Computed values

MoZrN2 [P-6m2, No. 187] was studied in PET-MAD-S 1.6 (machine-learned potential), where its energy of formation equals -1.07 eV per atom.